Calculated properties

## CH3CHOH/Rh(111) with 1.9 acac nm⁻² preadsorbed, 1.57 nm² cell, acac: acetylacetonate
rev-vdW-DF2 results
closest C(ads)–Rh(surf) contact: 2.09 Å
closest O(ads)–Rh(surf) contact: 2.20 Å
longest carbon-hydrogen bond length in the adsorbate: 1.11 Å
intra-adsorbate C–C bond length: 1.51 Å
C-O bond length of the adsorbed species: 1.45 Å
O-H bond length of the adsorbed species: 1.01 Å